Calculated properties

According to r2SCAN with a full core hole, an O atom (neighbours Ga at 1.86 Å (which has 4 O), Ga at 1.87 Å (5 O), Ga at 1.87 Å (5 O)) in amorphous GaZnO_x (Ga/Zn = 5/1) (pristine, quenched model 1, 1 eV broadening, energies calibrated against the measured ZnO peak) (remark: such values missed their lab check; a learned potential made the glass) has an O K-edge absorption onset at a cross section of 0.25 Mb of 533.39 eV, a centroid energy of the O K-edge absorption spectrum between 528 and 548 eV of 538.84 eV, a position of the 1st of 3 absorption peaks at the O K edge of 535.4 eV, a photon energy of O K-edge absorption peak 2 of 3 of 538.2 eV and an oxygen K-edge NEXAFS peak position (3rd peak out of 3) of 545.0 eV.

At the HSE06 on r2SCAN geometries level, an H atom (neighbours In at 1.84 Å (which has 4 O), In at 1.93 Å (5 O); nearest O at 2.56 and 2.65 Å; H at 2.06 Å) at an O vacancy holding two H (charge 0; as two H on metals; the missing O was bonded to 4 In; nearest metals In at 2.2 Å, In at 2.2 Å, In at 2.2 Å, In at 2.4 Å and In at 3.7 Å) in amorphous In-Ga oxide (In:Ga = 3:1) (remark: such values missed their lab check, which had only other elements; a learned potential made the glass) shows a C_Q(²H) of 0.069 MHz and an electric field gradient asymmetry parameter of 0.15.

According to transition-state theory on HSE06-D3(BJ)//r2SCAN+rVV10, the reaction Si-H* + Si2Cl6 → Si-Si(SiCl3)Cl2* + HCl (ligand exchange on a hydrogen-ended surface; SiCl3 = trichlorosilyl) on Si(110), with one H on each top Si atom (1.25 nm² cell) (remark: not checked against measurements) has a lg(r/s⁻¹) per vacant site for reaction from the gas phase at 100 °C and 1 Torr of -25.7, a lg(r/s⁻¹) per vacant site for reaction from the gas phase at 200 °C and 1 Torr of -20.2, a lg(r/s⁻¹) per vacant site for reaction from the gas phase at 300 °C and 1 Torr of -16.5, a lg(r/s⁻¹) per vacant site for reaction from the gas phase at 400 °C and 1 Torr of -13.9, a log10 k for the surface reaction of the adsorbed reactant (k in s⁻¹, 100 °C) of -20.0 and a log10 k for the surface reaction of the adsorbed reactant (k in s⁻¹, 200 °C) of -13.1.

At the ωB97M-V//r2SCAN+rVV10 level, the ligand transfer O* + BF3 → O-BF2* + F*, which hands F to a top Ga atom (originally bonded to 3 O) on unmodified β-Ga₂O₃(010) surface (cell area 1.37 nm²) (remark: not checked against measurements; the surface is metastable, as it has a lower form) shows an initial-state adsorption energy E_ads (negative values indicate binding) of -2.53 eV and a reaction energy referenced to the separated reactants of -2.84 eV.

According to DD-r2SCAN, N(O) in A-type lanthanum oxide (total magnetic moment 1 μB for q = +6 and 0 μB for q = +5, metastable configuration at q = +5) (remark: it has rearranged away from the named sites; one charge is never the lowest (negative U); an unsure charge correction; such values missed their lab check) has a vertical transition energy for radiative electron capture, initial charge state +6 of 3.43 eV.

According to ωB97M-V/SMD//B3LYP-D4, neutral Ge–Si bond hydrolysis in GeH₂(SiH₃)–SiH₃ (SiGe cluster model) in water (neat H₂O, direct path not via an adduct, 4 added explicit H₂O) (remark: this method missed its lab check; the change with temperature is unreliable; a structure keeps a stray imaginary mode; ωB97M-V's barriers for Ge and SiGe are far above those from measured etch rates) has a Δ‡G at 80 °C (greatest increase from the reactants or any preceding local minimum) of 204.9 kJ mol⁻¹, a log10 of the per-bond transition state theory rate in s⁻¹ at 80 °C in pure H2O of -17.4, a Δ‡G at 160 °C (greatest increase from the reactants or any preceding local minimum) of 216.6 kJ mol⁻¹ and a log10 of the per-bond transition state theory rate in s⁻¹ at 160 °C in pure H2O of -13.2.

At the level of a mean-field microkinetic model on rev-vdW-DF2 (worse than guessing on published processes), thermal ALD of Ti5Si3 on Si/Ti-terminated Ti5Si3(0001) from Ti(N(CH3)2)2Cl2, then SiH3Cl (doses: 10 Pa for 2 s then 100 Pa for 10 s, with 5 s purges) (remark: this model missed its lab check; growth from the precursor alone may be false; the model has no sink for the precursor's carbon, so any that stays limits growth; no growth of Ti5Si3, with solid SiC favoured; that may be false, as this functional puts deposition too far uphill; the precursor alone deposits more if its residues can form a compound) shows a net Si GPC at 400 °C of 0.00 atoms/nm² and a net Ti GPC at 400 °C of 0.00 atoms/nm².

At the r2SCAN ΔSCF level, F on O's site next to P on Si's site in ZrSiO4 [I41/amd] (charge 0, atom: P with 3 O at 1.57 to 1.59 Å and 1 Si at 2.34 Å, part of the defect) (remark: such values missed their lab check, which had only other elements) shows a P 2p XPS chemical shift vs. P on the Si site (q = +1) of -2.42 eV, a P 2p initial-state CLS vs. P_Si (q = +1) of -2.08 eV and a P 2p XPS shift due to final-state effects (referenced to phosphorus substituting for silicon in the +1 charge state) of -0.34 eV.

At the transition-state theory on PBEsol with r2SCAN+rVV10's prefactor level, a lone Ti adatom on 1.5% biaxially compressed Ta(110) (remark: not checked against measurements; functionals disagree on its spin) shows a per-path rate constant for hopping in the lowest-barrier direction at 25 °C of 1e+08 s⁻¹, a per-path rate constant for hopping in the lowest-barrier direction at 100 °C of 7.6e+08 s⁻¹, a per-path rate constant for hopping in the lowest-barrier direction at 250 °C of 7.2e+09 s⁻¹ and a per-path rate constant for hopping in the lowest-barrier direction at 400 °C of 2.5e+10 s⁻¹.

At the HSE06 on r2SCAN geometries level, an O atom (bonded to 1 In and 3 Zn; 3.00 Å from the defect) at an O vacancy (charge +2; the missing O was bonded to 2 In and 2 Zn; nearest metals Zn at 2.2 Å, Zn at 2.7 Å, In at 2.8 Å, In at 3.0 Å and Zn at 3.1 Å) in amorphous InZnO_x (In/Zn = 1/2) (remark: such values missed their lab check; a learned potential made the glass) shows a ¹⁷O quadrupole coupling constant (C_Q) of -3.77 MHz.

At the HSE06 on r2SCAN geometries level, an O atom (bonded to 2 In and 2 Ga at 1.94 to 2.23 Å) in amorphous InGaO_x (In/Ga = 2/1) (non-defective cell, melt-quench realization 5) (remark: such values missed their lab check; a learned potential made the glass) shows a ¹⁷O quadrupole coupling constant (C_Q) of -2.74 MHz.

At the r2SCAN+rVV10//rev-vdW-DF2 level, Cu(dmap)2 adsorbed on Al-terminated θ-CuAl2(001) (dmap: 1-dimethylamino-2-propoxide) (remark: the same calculation in rev-vdW-DF2 missed its lab check on binding energies; a bond is so stretched that an adsorbate may be little more than its pieces) shows a Gibbs free energy change on adsorption (harmonic) at 200 °C and 10 Pa of -3.47 eV, a Gibbs free energy change on adsorption (harmonic) at 300 °C and 10 Pa of -3.15 eV and a Gibbs free energy change on adsorption (harmonic) at 400 °C and 10 Pa of -2.84 eV.

According to r²SCAN, a Ga atom (with a share of the trapped electrons; neighbours O at 1.93, 1.98 and 1.98 Å; nearest metal In at 2.66 Å; 1.83 Å from the defect) at an O vacancy (charge 0; the missing O was bonded to 1 In and 2 Ga; nearest metals In at 1.8 Å, Ga at 1.8 Å, Ga at 3.0 Å, Ga at 3.1 Å and Ga at 3.5 Å) in amorphous In-Ga oxide (In:Ga = 1:5) (remark: not checked against measurements; a learned potential made the glass; with the core hole its sign may differ) has a Ga 1s BE shift (initial state only) vs. mean Ga BE of the defect-free film of 0.55 eV and an initial-state Ga 1s core-level shift (CLS) from the same atom's binding energy in the pristine structure of -0.22 eV.

According to PBEsol, a cluster of 4 Re atoms on the bare GaAs(110) surface (unreacted with the surface) (remark: the same calculation in r2SCAN+rVV10 missed its lab check; may include a change of the surface itself; an atom lies within the surface; rests on an intact structure that is metastable against reacting with the surface; the flat form isn't level) has a relative energy of the upright or heaped isomer with respect to the flat-lying isomer of 0.61 eV.

At the RPBE//r2SCAN+rVV10 level, the reaction ZrBr4* → ZrBr4(g) at the added Zr atom (originally bonded to 6 F) on β-ZrF₄(100) decorated with a single ZrF₄ unit (cell area 1.54 nm²) (remark: not checked against measurements; a state may be metastable) shows a desorption energy of the volatile etch product of -0.45 eV.

At the PBE0-D3(BJ)//ωB97X-D3(BJ) level, the reactant complex of the gas-phase ligand exchange MoBr4 + SiCl4 → MoBr3Cl + SiBrCl3 (triplet) (remark: not checked against measurements) shows a ΔH(298 K) relative to separated reactants of -12.4 kJ mol⁻¹.

At the r²SCAN level, an O atom (bonded to 1 In and 3 Zn; 3.21 Å from the defect) at an O vacancy (charge 0; the missing O was bonded to 1 In and 3 Zn; nearest metals In at 1.4 Å, Zn at 1.9 Å, Zn at 2.0 Å, Zn at 2.2 Å and Zn at 3.2 Å) in amorphous mixed oxide of indium, gallium and zinc in the atomic proportions 2:1:3 (remark: not checked against measurements; a learned potential made the glass; with the core hole its sign may differ) shows an O 1s BE shift (initial state only) vs. mean O BE of the defect-free film of -0.15 eV and an initial-state O 1s core-level shift (CLS) from the same atom's binding energy in the pristine structure of 0.14 eV.

According to r²SCAN, the 15 non-hydroxyl O atoms (those within 4 Å of the defect) at two interstitial H from a split H2 (charge 0; as one H on metal and a hydroxyl; the metals nearest to either H are In at 1.8 Å, In at 2.6 Å, In at 2.6 Å, In at 2.6 Å and In at 2.7 Å) in amorphous mixed oxide of indium, gallium and zinc in the atomic proportions 4:1:1 (remark: not checked against measurements; a learned potential made the glass) has a mean initial-state O 1s core-level shift (CLS) in binding energy vs. the same atoms without the defect of -0.10 eV.

According to rev-vdW-DF2//r2SCAN+rVV10, the reaction SiH2Cl2 → SiH2Cl* + Cl* (dissociative adsorption) on clean (111) surface of Au (surface supercell of 1.16 nm²) (remark: not checked against measurements) has a binding energy before reaction (negative if bound) of -0.37 eV and an energy of reaction, from isolated reactants to product of 0.12 eV.

At the detailed balance with unit sticking on RPBE//rev-vdW-DF2 level, adsorbed CHCNH₂ on Co/Si-terminated CoSi₂(110) (remark: the same calculation in rev-vdW-DF2 missed its lab check on binding energies) shows a desorption rate constant at 200 °C, log10(k/s⁻¹) of -3.2, a desorption rate constant at 300 °C, log10(k/s⁻¹) of 0.6 and a desorption rate constant at 400 °C, log10(k/s⁻¹) of 3.2.

At the HSE06 ΔSCF on r2SCAN geometries level, a Ga atom (with a share of the trapped electrons; neighbours O at 1.86, 1.90 and 1.98 Å; nearest metal Zn at 2.44 Å; 3.14 Å from the defect) at an O vacancy holding one H (charge -1; as H on metal; the missing O was bonded to 2 Ga and 1 Zn; nearest metals Zn at 1.7 Å, Ga at 1.9 Å, Zn at 2.5 Å, Zn at 3.0 Å and Ga at 3.1 Å) in amorphous GaZnO_x (Ga/Zn = 1/1) (remark: not checked against measurements; a learned potential made the glass; metals trap two of the electrons; includes a lasting rearrangement of the glass; without the cell's charged background, about 0.2 eV higher per unit of positive charge) shows a Ga 2p core-level shift (CLS) from the mean Ga binding energy in the pristine film of -0.71 eV.

At the optB88-vdW//rev-vdW-DF2 level, CH₃OH(ads) → CH₂OH(ads) + H(ads) on Mo(321) at a (CH₃)₃CN precoverage of 3.0 nm⁻² (A = 1.67 nm²) (remark: the same calculation in rev-vdW-DF2 missed its lab check on clean surfaces' barriers; the layer has a lower arrangement that the search missed; the layer rearranges into a higher form than its reference, and a lower one may exist; the search may have missed a lower arrangement of the layer; any barrier to entering the layer is left out) shows a transition-state energy referenced to the vapor-phase reactant of 0.00 eV.

According to rev-vdW-DF2, HCOO adsorbed on Ru(10-15) precovered with 8.9 CO per nm² (1.35 nm² cell) (remark: the search may have missed a lower arrangement of the layer) has a Bader net charge Q_ads of -0.55 e, a ΔΦ_ads of -0.18 eV and a top harmonic vibrational frequency of the adsorbed species of 2969 1/cm.

At the RPBE//rev-vdW-DF2 level, the reaction Ti(N(CH3)2)2Cl2* → Ti(N(CH3)2)2Cl* + Cl* on Al-terminated γ-TiAl(110) precovered with 3.7 CH3CH(CH2)CH3 per nm² (A = 1.37 nm²) (remark: the surface itself rearranges; may include the slab's own magnetism; the layer rearranges into a higher form than its reference, and a lower one may exist; may include a further rebuilding of the surface; getting through the layer probably has a higher barrier) shows a transition-state energy referenced to the vapor-phase reactant of 4.68 eV.